With r²SCAN on r²SCAN+rVV10 geometries, we obtain for an F atom (bonded to Ti of the surface) of reacted F2 (split into 2 × F (on Ti)) on chlorinated rutile TiO2(110), with 2.6 terminal Cl and 2.6 bridging Cl per nm² (coverage 0.87 per nm²) (remark: other products may be lower) a F Bader charge (ground state) of -0.59 e, a Bader charge on F in the core-hole state, including the charge of the hole of 0.04 e and an increase in the adsorbate's Bader electron population with the core hole (an overestimate of the charge transfer) of 0.36.
Calculations on the band of the Si-O stretch of OH bonded to Si (mixed with the motion of the slab's own bonds; the higher in wavenumber of 2 such; 2 modes per cell) at the reacting site before the step O-HfCl3* + HCOOH → O-HfCl2(O2CH)* + HCl (earlier: HfCl4 binds at O-H and loses Cl as HCl) on (101)-oriented alpha-cristobalite SiO₂ with 4.9 Q3 Si-OH surface sites per nm² (1.6 nm² surface cell) with PBEsol (remark: such values missed their lab check in r2SCAN+rVV10) yield a harmonic band position averaged over modes with intensities as weights of 970 cm-1.
Calculations on H loss from Si₃H₈* to give SiH₃SiH₂SiH₂* and H* on the Si-terminated (101̄2) facet of NbSi₂ already carrying 9.1 Cl adatoms per nm² (supercell area of 1.53 nm²) with harmonic transition-state theory on optB88-vdW//rev-vdW-DF2 (remark: the same calculation in rev-vdW-DF2 missed its lab check on clean surfaces' barriers; the layer has a lower arrangement that the search missed; the surface itself rearranges; the layer rearranges into a higher form than its reference, and a lower one may exist; the search may have missed a lower arrangement of the layer; may include a further rebuilding of the surface; the barrier may be far too high, as the top wasn't joined to the reactant; getting through the layer probably has a higher barrier; no saddle, as the path falls straight to the products; further bonds break past the saddle) yield a log10 of the reactive sticking coefficient at 300 °C, neglecting site blocking by the layer of -9.7.
Calculations on the reaction Ni(CH2CHCH2)(Cp)* → Ni(CH2CHCH2)* + (Cp)* on Ni/Si-terminated NiSi(111) precovered with 5.2 Cl per nm² (supercell area of 1.16 nm²) with RPBE//rev-vdW-DF2 (remark: the saddle has no imaginary mode on a rigid slab; the layer rearranges into a higher form than its reference, and a lower one may exist; the search may have missed a lower arrangement of the layer; DFT didn't follow the whole path) yield a saddle-point energy with respect to the gaseous reactant of 2.15 eV.
With PBEsol, we obtain for Sb-for-Si substitution at the CSL interface of tetragonal MoSi₂(110) and TiN(111) (N-terminated) (0.71 nm² of interface per solute atom, surface cell ratio 4:9, relative rotation 0.1°, residual TiN strain 0.9% / 0.6%) (remark: the same calculation in r2SCAN missed its lab check; an idealized interface, with no sites tried inside the TiN; the fracture surfaces are metastable) a ΔW_sep per solute atom (Rice-Wang), solute on the TiN fracture surface, negative for embrittlement of -0.17 eV.
Calculations on S out-diffusion at the stepped Mo(321) surface (sulfur at 1.8 atoms/nm², subsurface-to-surface, from the lowest-energy site 2.15–4.3 Å deep to the lowest-energy surface site) with r²SCAN+rVV10 on rescaled rev-vdW-DF2 geometries (remark: not checked against measurements; metastable, as a structure with a displaced host atom lies over 1 eV lower; the saddle leads to a state with a displaced host atom; not the effective barrier, as the route passes a lower minimum that would trap the atom) yield a transition-state energy relative to the initial state, excluding zero-point energy of 0.42 eV.
Calculations on Ge(111) whose top Ge atoms each carry one H, after 21.7 O per nm² have adsorbed (1.25 nm² supercell) with r²SCAN+rVV10 (remark: a rebuilt layer, which a real surface needn't reach; from a provisional projection) yield an avg. O–Ge ICOHP, added O bonded to 1 Ge and 1 H of -8.13 eV, a mean O–Ge ICOBI bond order of added O atoms bonded to 1 Ge and 1 H of 0.84, an average ICOHP per O–H bond, added O bound to 1 Ge and 1 H of -9.22 eV and a mean ICOBI(O–H) bond order, added O bonded to 1 Ge and 1 H of 0.73.
Calculations on H-decorated B_Si near the (001) Si–Si₃N₄ interface (z = 0.7 Å into Si, with z = 0 at interface 1) with HISS (remark: one site in one model; shallow levels aren't counted; includes a wider rearrangement of the stack) yield a stable charge state throughout the Si band gap of 0.00 e.
Calculations on a neutral Sn atom on C's site in clean diamond(001)-2×1 (1.01 nm² cell) with rev-vdW-DF2//r²SCAN+rVV10 (remark: r2SCAN+rVV10 missed its lab check; includes a rearrangement of the surface; its electronic state is in doubt; other bonds change too) yield an E_seg(9→2), negative = favourable of -9.87 eV.
With ωB97M-V//ωB97X-D3(BJ), we obtain for gaseous Cr(CO)4(OH2)⁺ (cation of: aquatetracarbonylchromium) (remark: a ground state's spin is unsure) a spin multiplicity of the ground state of 4.
With r²SCAN+rVV10 on rescaled r²SCAN geometries, we obtain for the V_Si–Br complex in hexagonal Ti₅Si₃ (No. 193) (Br coordinated by 9 Ti and 2 Si, vacancy formation energy included, Br from HBr releasing H₂, removed Si referenced to elemental Si) (remark: not checked against measurements) a solution energy without ZPE correction of 2.20 eV and a dissolution energy with r2SCAN zero-point correction of 2.21 eV.
Calculations on the recoil ejection of SO3 from the surface of monolayer of MoS2, then modified (S replaced by 2 O: 5.7 per nm²) (kick along the outward normal to the group SO3 as a whole with ligands that it shared with its neighbours, which has 1 S-O and 1 O-Mo bonds to the surface and whose S lies 0.71 Å below the highest atom, 1.40 nm² cell at 0 K) with r2SCAN yield an avg. Bader charge (bonded O neighbors, pre-kick) of -1.20 e.
With DD-r²SCAN, we obtain for the H interstitial paired with a W atom occupying a Hf lattice site in m-HfO₂ (spin-polarized, total moment 2 μB at charge state -1 and 1 μB at charge state -2, not the lowest-energy structure but a metastable one at charge state -2) (remark: such values missed their lab check) a vertical defect-to-conduction-band transition energy, initial charge -2 of 1.74 eV.
With rev-vdW-DF2, we obtain for an ordered monolayer of the carboxylic acid C13H26O2 (R-COOH → RCOO* + H*, R = dodecyl, H* on a surface anion) on bare tetragonal SrTiO3(001), SrO-ended (remark: not checked against measurements; a small difference, which magnifies errors; at one density or more, includes a rearrangement of the surface) a ΔE_rxn per additional molecule for a coverage change from 3.30 to 4.95 nm⁻² (exothermic if negative) of -2.4 eV.
Calculations on polar o-phase (Pca21) Hf₀.₅Zr₀.₅O₂(001) with RuAl(110) top and bottom contacts shorted together (8 cation planes thick, ordered alloy, CsCl-type RuAl strained to fit the film, abrupt single-domain model, polarization counted from cubic fluorite, with 1/2 O removed and 1/2 F added for each outermost cation at its top interface) with RPBE on r²SCAN+rVV10 geometries (remark: not checked against measurements; such voltages were far off in lab checks, mostly with the wrong sign) yield a V_built-in (top-electrode minus bottom-electrode electron barrier, zero electric displacement) of 0.17 V.
Calculations on Mn on Al sites at the coincidence-matched interface of N-terminated wurtzite AlN(0001̄) with NiAl(110) (solute occupying the most open Al site, one per 0.93 nm², surface cells matched 8:11, rotated by 12.4°, AlN strained 3.7% and -2.7%) with r2SCAN (remark: not checked against measurements; an idealized interface, with no sites tried inside the AlN) yield a solute binding energy relative to a substitutional site in bulk NiAl, negative if bound of 0.00 eV.
With r2SCAN, we obtain for a Zn vacancy paired with a Cu atom occupying a Zn lattice site in cubic ZnS (most stable configuration on the diffusion path) (remark: not checked against measurements) a lowest of the three principal elastic dipole components, charge -2, Fermi level pinned to the VBM (positive = lattice dilation) of -7.3 eV, an elastic dipole P_mid (intermediate eigenvalue, positive for outward expansion of the crystal), charge -2, EF = VBM of -4.5 eV and a highest elastic dipole principal value for the defect with charge -2, Fermi level at the top of the valence band (expansion positive) of -4.3 eV.
With LC-ωPBE-D3(BJ)/SMD//B3LYP-D4, we obtain for the OH⁻-mediated scission of the Ge–O bond of the SiGe cluster model Ge(SiH₃)₃-OH in water (extra explicit waters: 3, etchant: 1 M, mechanism: associative) (remark: this method missed its lab check; the change with temperature is unreliable) a log10 of the pseudo-first-order Eyring rate constant per bond in s⁻¹ at 80 °C and 1 mol/L etchant of 6.4.
Calculations on a C atom (in C6H18N3Ti; bonded to 3 H and N; one of 6 alike) of reacted Ti(NMe2)4 (split into C6H18N3Ti (on N and Si) and C2H6N (on Si)) on clean (0001) surface of β-Si₃N₄ (surface coverage 0.67 nm⁻²) with r²SCAN on r²SCAN+rVV10 geometries (remark: the surface is metastable, as it has a lower form; other products may be lower) yield a C Bader charge (ground state) of 0.28 e, a Bader charge on C in the core-hole state, including the charge of the hole of -0.81 e, an increase in the adsorbate's Bader electron population with the core hole (an overestimate of the charge transfer) of 0.19 and a peak-to-peak variation of the initial-state carbon 1s shift among like atoms of 0.67 eV.
With PBEsol, we obtain for the band of the rock of BH2 bonded to B (mixed with the wag of H bonded to two B; one mode per cell) at the reacting site after the step Si-H* + B2H6 → Si-B2H5* + H2 on H/Si(100)-(2×1) at 1 ML coverage (one H on each dimerized Si) (1.2 nm² surface cell) (remark: not checked against measurements; the product may have lower forms; rough, from few k-points) an IIR per cell (in-plane, x + y) of 3.0 km/mol.
Calculations on a Mo atom occupying a Zn lattice site in ZnO (charge +3, spin 1/2, about Cs symmetry, nucleus: Mo with 5 O at 1.79 to 2.16 Å, part of the defect and with the most spin) with HSE06 (remark: transition-metal guests' couplings missed their lab check; the orbital term is left out, and may be large) yield an isotropic ⁹⁵Mo hyperfine coupling a of 91.2 MHz and a molybdenum-95 axial hyperfine coupling b (A∥ = a + 2b) of 34.8 MHz.
Calculations on a Ga atom (neighbours O at 1.81, 1.85, 1.86 and 1.89 Å; nearest metal In at 2.94 Å; 2.14 Å from the defect) at an O vacancy (charge +2; the missing O was bonded to 2 Ga and 1 Zn; nearest metals Ga at 2.1 Å, Ga at 2.4 Å, Ga at 2.8 Å, Ga at 3.0 Å and Zn at 3.2 Å) in amorphous multicomponent oxide with In, Ga and Zn cations in a mole ratio of 1:4:1 with HSE06 ΔSCF on r²SCAN geometries (remark: not checked against measurements; a learned potential made the glass; without the cell's charged background, about 0.2 eV higher per unit of positive charge) yield an EB(Ga 2p) − ⟨EB(Ga 2p, defect-free film)⟩ of 0.36 eV.
With PBEsol, we obtain for Al,W-codoped polar orthorhombic Hf₀.₅Zr₀.₅O₂ (Pca2₁) with 12.5% Al and 6.25% W on the cation sites (0 GPa, one Hf₁₃Zr₁₃Al₄W₂O₆₄ quasirandom supercell, spatially uniform +P to −P switching, cross-plane oxygen motion through Pbcm) (remark: the same calculation in r2SCAN+rVV10 missed its lab check; real films switch at far lower fields) an intrinsic coercive field from the maximum slope of the switching path, forward of 15.7 MV/cm and an intrinsic coercive field from the maximum slope of the switching path, backward of 15.3 MV/cm.
Calculations on a Mn atom occupying a Ga lattice site paired with a Ca atom occupying a Ga lattice site in GaN (charge -1, spin 2, about Cs symmetry, nucleus: Ga with 4 N at 1.91 to 1.97 Å, 3.22 Å from the atom with the most spin, mean of 2 alike) with HSE06 (remark: the sign means little, as η is near 1) yield a ⁶⁹Ga quadrupolar coupling constant CQ of 9.98 MHz and an asymmetry parameter of the electric-field-gradient (EFG) tensor of 0.94.
Calculations on a surface W atom (bonded to 10 W, and to Si of the adsorbate; level with the adsorbate-free surface's top heavy atom; W-W 2.70 to 3.19 Å, W-adsorbate Si 2.75 Å) beside reacted SiI4 (split into Si (on W) and 4 × I (on W)) on pristine tungsten (110) substrate (surface coverage 0.88 nm⁻²) with r²SCAN ΔSCF on r²SCAN+rVV10 geometries (remark: its lab check passed, but had no case like this; other products may be lower) yield a BE(W 4f7/2) relative to the Fermi edge with single-line experimental calibration of 31.26 eV, a W 4f7/2 CLS relative to the substrate component of -0.13 eV, a ΔBE_initial(W 4f7/2) vs. substrate peak of 0.04 eV and a final-state contribution to the W 4f7/2 core-level shift relative to the substrate peak of -0.17 eV.
Calculations on a Zr atom occupying an Al lattice site paired with a C atom occupying a N lattice site in AlN (ground-state configuration in each charge state) with DD-r²SCAN (remark: not checked against measurements) yield a lowest of the three principal elastic dipole components, charge +1, Fermi level pinned to the VBM (positive = lattice dilation) of 13.5 eV, an elastic dipole P_mid (intermediate eigenvalue, positive for outward expansion of the crystal), charge +1, EF = VBM of 17.0 eV and a highest elastic dipole principal value for the defect with charge +1, Fermi level at the top of the valence band (expansion positive) of 17.0 eV.
Calculations on a Cr atom occupying a B lattice site in c-BN (charge -2, spin 5/2, about Td symmetry, nucleus: N with 4 B at 1.55 to 1.59 Å, 3.0 Å from the atom with the most spin, mean of 12 alike) with DD-PBE0 on HSE06 geometries yield a ¹⁴N Fermi contact hyperfine constant of 1.69 MHz, a ¹⁴N anisotropic hyperfine constant b (A∥ = a + 2b) of 0.22 MHz, an e²Qq/h (¹⁴N) of -0.18 MHz and a spin-up minus spin-down electron count in the atom's Voronoi cell of 0.015 electrons.
With PBEsol ΔSCF on r²SCAN+rVV10 geometries, we obtain for a surface Ti atom (bonded to 3 N, and to 2 O of the adsorbate; 0.8 Å above the adsorbate-free surface's top heavy atom) beside intact adsorbed O2 on TiN(111), with a full layer of NH in the places of the next N (coverage 1.08 per nm²) (remark: its lab check passed, but had no case like this; an idealized termination; a bond of the surface opens) a Ti 2p3/2 CLS relative to the substrate component of 0.67 eV.
With r²SCAN+rVV10//rev-vdW-DF2, we obtain for SiH₃SiH₂SiH₂ adsorbed on the Si-terminated CoSi₂(111) surface pre-covered by 9.0 Cl nm⁻² (supercell area of 1.12 nm²) (remark: the same calculation in rev-vdW-DF2 missed its lab check on clean surfaces; the surface itself rearranges; the layer rearranges into a higher form than its reference, and a lower one may exist; a pose with a barely broken bond is lower; an adsorbed state may be short-lived; may include a further rebuilding of the surface; the clean surface was searched harder than the layer) a change in adsorption energy relative to the clean surface (positive = weaker binding) of 1.72 eV.
With HSE06 on r²SCAN geometries, we obtain for an O atom (bonded to 3 Ga; to 3 Ga and 1 Zn without the defect; 2.93 Å from the defect) at interstitial H (charge -1; as H on metal; nearest metals Ga at 1.5 Å, Zn at 2.3 Å, Ga at 3.1 Å, Ga at 3.2 Å and Ga at 3.2 Å) in amorphous multicomponent oxide with In, Ga and Zn cations in a mole ratio of 1:2:1 (remark: such values missed their lab check; a learned potential made the glass; usually not the lowest form at this charge) an electric quadrupole coupling constant C_Q of the O-17 nucleus of 5.00 MHz.
Calculations on ZrCp(NMe2)3 adsorbed on hydroxylated rutile SnO2(110), with 4.7 terminal OH and 4.7 bridging OH per nm² (coverage 0.78 per nm², reacted: ZrC11H24N3 (with H from the surface, on O)) with HSE06-D3//r²SCAN+rVV10 (remark: not checked against measurements; depends on the slab's thickness; other products may be lower) yield a reactive adsorption energy relative to the gas-phase molecule (negative = exothermic) of -1.67 eV.
With PBEsol, we obtain for the band of the rock of CH3 bonded to N (mixed with the antisymmetric N-C stretch of CH3 bonded to N; the 3rd highest in wavenumber of 3 such; 2 modes per cell) at the reacting site before the step NMe2* → NMe* + CH3* (earlier: NMe2 is adsorbed alone) on bare Ru(0001) (1.0 nm² cell) (remark: such values missed their lab check in r2SCAN+rVV10) a harmonic band position averaged over modes with intensities as weights of 1013 cm-1.